[r2SCAN] ScAl (space group Pm-3m), iron diffusion by exchange with a vacancy, on Al's site, paired with a vacancy of Al: Bader charge of Fe (at the transition state) = -1.55 e, magnetic moment of Fe (at the transition state) = 2.20 μB, relaxation volume (at the transition state) = 4.3 Å³, shortest Fe-Sc distance (at the transition state) = 2.75 Å, shortest Fe-Al distance (at the transition state) = 3.04 Å
[r2SCAN] an extra Fe atom in fluorosilicate glass (SiOF) with 7% F, charge +2, mean over cells' lowest sites (remark: the glass is a bond-switching model): Bader charge of Fe = 1.50 e, net spin moment = 4 μB
[r2SCAN] Os (space group P6_3/mmc), Fe substituting for Os at the I2 intrinsic stacking fault on (0001): Bader charge of Fe (on the site nearest the fault plane) = 0.62 e, distance from Fe to its nearest atom (on the site nearest the fault plane) = 2.678 Å, Bader charge of Fe (far from the fault) = 0.58 e, distance from Fe to its nearest atom (far from the fault) = 2.665 Å, relaxation volume (far from the fault) = -1.8 Å³
[r2SCAN] AlN (space group P63mc), cleavage through a sheet of interstitial Fe in the (10-10) plane, wurtzite structure, 1.62 Fe per nm² or 1 per 4 primitive cells of the plane, neutral cell, cut between atomic planes 1.79 Å apart, with Al and N outermost on both sides, with Fe on the relaxed surface after cleaving: Bader charge of Fe = 0.04 e, shortest Fe-N distance = 2.151 Å, height of Fe above the outermost host atom = 1.47 Å, magnetic moment of Fe = 3.23 μB
[r2SCAN] Pd2Si (space group P-62m), iron diffusion by exchange with a vacancy, on Pd's site, paired with a vacancy of Pd: Bader charge of Fe (at the transition state) = 0.42 e, magnetic moment of Fe (at the transition state) = 2.45 μB, relaxation volume (at the transition state) = 1.3 Å³, shortest Fe-Si distance (at the transition state) = 2.39 Å, shortest Fe-Pd distance (at the transition state) = 2.73 Å